DFT results

| compound | symmetry | method | result |
|---|---|---|---|
| Na3NiPd3O8 | #12 | hybrid DFT (HSE06) | sizes of the largest moments within atomic spheres (Ni) 1.70 μB; sizes of the largest moments within atomic spheres (Pd) 0.58 μB; sizes of the largest moments within atomic spheres (O) 0.14 μB |
| AmWO4 | #15 | hybrid DFT (HSE06) | sizes of the largest moments within atomic spheres (Am) 5.50 μB; sizes of the largest moments within atomic spheres (W) 0.39 μB |
| LaCrTeO6 | #163 | hybrid DFT (HSE06) | sizes of the largest moments within atomic spheres (Cr) 2.46 μB |
| LiTlFeCl5 | C2/c | hybrid DFT (HSE06) | sizes of the largest moments within atomic spheres (Fe) 3.93 μB; sizes of the largest moments within atomic spheres (Cl) 0.15 μB |
| Fe6O7F5 | #1 | hybrid DFT (HSE06) | sizes of the largest moments within atomic spheres (Fe) 3.95 μB; sizes of the largest moments within atomic spheres (O) 0.17 μB |
| Na3CeSn2S6 | #12 | hybrid DFT (HSE06) | sizes of the largest moments within atomic spheres (Ce) 0.99 μB |
| LaCeBr6 | #174 | hybrid DFT (HSE06) | sizes of the largest moments within atomic spheres (Ce) 0.99 μB |
| Bi4(BO3)4(O2) | #2 | hybrid DFT (HSE06) | sizes of the largest moments within atomic spheres (O) 0.56 μB |
| Fr2YbAgBr6 | #225 | hybrid DFT (HSE06) | sizes of the largest moments within atomic spheres (Yb) 0.97 μB |
| elpasolite-type (NH4)2NaCrF6 | - | hybrid DFT (HSE06) | sizes of the largest moments within atomic spheres (Cr) 2.42 μB |
| CsFe(SO4)2 | #147 | hybrid DFT (HSE06) | sizes of the largest moments within atomic spheres (Fe) 4.12 μB |
| CsCdMnCl5 | #15 | hybrid DFT (HSE06) | sizes of the largest moments within atomic spheres (Mn) 4.35 μB |
| Au3PoO6 | C2/m | hybrid DFT (HSE06) | sizes of the largest moments within atomic spheres (Au) 0.39 μB |
| Nb2(PO4)3 | C2/c | hybrid DFT (HSE06) | sizes of the largest moments within atomic spheres (Nb) 0.25 μB |
| C7H11ClCuN2O | #2 | hybrid DFT (HSE06) | sizes of the largest moments within atomic spheres (Cu) 0.69 μB |
| CuC6H8O4·2H2O | #2 | hybrid DFT (HSE06) | sizes of the largest moments within atomic spheres (Cu) 0.76 μB |
| CuPdS6 | #2 | hybrid DFT (HSE06) | sizes of the largest moments within atomic spheres (Cu) 0.37 μB |
| Mn3FeCr2(PO4)6 | #1 | hybrid DFT (HSE06) | sizes of the largest moments within atomic spheres (Fe) 3.98 μB; sizes of the largest moments within atomic spheres (Mn) 3.28 μB; sizes of the largest moments within atomic spheres (Cr) 2.50 μB |
| NaCoPO4 | #14 | hybrid DFT (HSE06) | sizes of the largest moments within atomic spheres (Co) 2.53 μB |
| LuCrF6 | #225 | hybrid DFT (HSE06) | sizes of the largest moments within atomic spheres (Cr) 2.43 μB |
| Ca2NiO3Br | #129 | hybrid DFT (HSE06) | sizes of the largest moments within atomic spheres (Ni) 0.91 μB; sizes of the largest moments within atomic spheres (O) 0.13 μB |
| Na2VBr2Cl2 | Cmmm | hybrid DFT (HSE06) | sizes of the largest moments within atomic spheres (V) 2.52 μB |
| Fe(H3PO4)2(H2PO4)2 | #2 | hybrid DFT (HSE06) | sizes of the largest moments within atomic spheres (Fe) 3.49 μB |
| Tl3CdMn2F9 | #164 | hybrid DFT (HSE06) | sizes of the largest moments within atomic spheres (Mn) 4.26 μB |